Calculated properties

- EuIr₄In₂Ge₄ (I-42m, #121): Boltzmann equation in r2SCAN (remark: without scattering by electrons or spins) κL,max/κL,min at 300 K (r2SCAN, BTE) 1.04, worst-direction phonon thermal conductivity kph at 300 K (Boltzmann transport, r2SCAN) 3.47 W/m-K, Tr(κL)/3 (r2SCAN, T = 300 K) 3.51 W/m-K